First-principles data

[PBE0-D3(BJ)/SMD//B3LYP-D4 with no outer waters and a literature proton hydration energy] protolytic equilibrium [HfF3(OH)(H2O)2] ⇌ [HfF3(OH)2(H2O)]⁻ + H⁺ in aqueous medium (remark: the same calculation in ωB97M-V/SMD missed its lab check; the method's mean absolute error on like measurements is 4.1 log units): pK_a at 25 °C = 6.6
[ωB97M-V/SMD//B3LYP-D4 with 12 explicit outer waters plus a DLPNO-CCSD(T) correction found without them] dissociation of aqueous N2H5⁺ into H⁺ and N2H4, ligand, in any protonation state: hydrazine (remark: the method's mean absolute error on like measurements is 1.0 log units): pK_a at 25 °C = 7.2
[r2SCAN-D4/SMD//B3LYP-D4 with no outer waters and a literature proton hydration energy] dissociation of aqueous CH3N4⁺ into H⁺ and CH2N4, ligand, in any protonation state: tetrazolate (remark: the same calculation in ωB97M-V/SMD missed its lab check; the method's mean absolute error on like measurements is 3.4 log units): pK_a at 25 °C = -6.3
[ωB97M-V/SMD//B3LYP-D4 with 12 explicit outer waters] ionization equilibrium [Ge(C6H5O7)(OH)2(H2O)]⁻ ⇌ H⁺ + [Ge(C6H4O7)(OH)2(H2O)]²⁻ in water, ligand, in any protonation state: citrate (remark: this method missed its lab check; the method's mean absolute error on like measurements is 1.6 log units): pK_a at 25 °C = 6.3, standard reaction free energy ΔG° at 25 °C = 35.8 kJ/mol
[PBE0-D3(BJ)/SMD//B3LYP-D4 with 12 explicit outer waters] dissociation of [Si(OH)3(H2O)2]⁺ into [Si(OH)4], H2O and H⁺ in water (remark: the same calculation in ωB97M-V/SMD missed its lab check; the method's mean absolute error on like measurements is 2.2 log units): pK_a at 25 °C = -8.8
[PBE0-D3(BJ)/SMD//B3LYP-D4 with 12 explicit outer waters] the aqueous equilibrium [MoO2(C3H3O4)(OH)(H2O)] ⇌ [MoO2(C3H2O4)(OH)(H2O)]⁻ + H⁺, ligand, in any protonation state: malonate (remark: the same calculation in ωB97M-V/SMD missed its lab check; the method's mean absolute error on like measurements is 2.2 log units): pK_a at 25 °C = 0.4
[r2SCAN-D4/SMD//B3LYP-D4 with 12 explicit outer waters] protolytic equilibrium [NbOF(OH)2(H2O)2] ⇌ [NbOF(OH)3(H2O)]⁻ + H⁺ in aqueous medium (remark: the same calculation in ωB97M-V/SMD missed its lab check; the method's mean absolute error on like measurements is 2.6 log units): pK_a at 25 °C = 7.0
[LC-ωPBE-D3(BJ)/SMD//B3LYP-D4 with no outer waters and a literature proton hydration energy] protolytic equilibrium [WO(OH)3(H2O)2] ⇌ [WO(OH)4(H2O)]⁻ + H⁺ in aqueous medium (remark: the same calculation in ωB97M-V/SMD missed its lab check; the method's mean absolute error on like measurements is 4.1 log units): pK_a at 25 °C = 4.6
[PBE0-D3(BJ)/SMD//B3LYP-D4 with 12 explicit outer waters] ionic dissociation of C6H9NO6 in liquid H2O yielding C6H8NO6⁻ + H⁺, ligand, in any protonation state: nitrilotriacetate (remark: the method's mean absolute error on like measurements is 1.6 log units; a structure keeps a stray imaginary mode): pK_a at 25 °C = 0.8
[PBE0-D3(BJ)/SMD//B3LYP-D4 with 12 explicit outer waters] ionization of [Ni(NH2OH)(H2O)5]²⁺ in water to H⁺ and the conjugate base [Ni(NH2O)(H2O)5]⁺, ligand, in any protonation state: hydroxylamine (remark: the same calculation in ωB97M-V/SMD missed its lab check; the method's mean absolute error on like measurements is 2.2 log units): pK_a at 25 °C = 4.9
[ωB97M-V/SMD//B3LYP-D4 with 12 explicit outer waters plus a DLPNO-CCSD(T) correction found without them] the aqueous equilibrium C2H4O2S ⇌ C2H3O2S⁻ + H⁺, ligand, in any protonation state: thioglycolate (remark: the method's mean absolute error on like measurements is 1.0 log units): pK_a at 25 °C = 5.3
[PBE0-D3(BJ)/SMD//B3LYP-D4 with 12 explicit outer waters] protolytic equilibrium [Hg(OH)2(H2O)] ⇌ [Hg(OH)3]⁻ + H⁺ in aqueous medium (remark: the same calculation in ωB97M-V/SMD missed its lab check; the method's mean absolute error on like measurements is 2.2 log units): pK_a at 25 °C = 13.0
[r2SCAN-D4/SMD//B3LYP-D4 with 12 explicit outer waters] acid dissociation equilibrium [Ti(H2O)6]³⁺ ⇌ [Ti(OH)(H2O)5]²⁺ + H⁺ in water (remark: the same calculation in ωB97M-V/SMD missed its lab check; the method's mean absolute error on like measurements is 2.6 log units): pK_a at 25 °C = -0.9
[PBE0-D3(BJ)/SMD//B3LYP-D4 with 12 explicit outer waters] H⁺ release on reaction of aqueous [SbF2(OH)2]⁻ with H2O to form [SbF2(OH)3]²⁻ (remark: the same calculation in ωB97M-V/SMD missed its lab check; the method's mean absolute error on like measurements is 2.2 log units; a species often fell apart among outer waters): pK_a at 25 °C = 11.4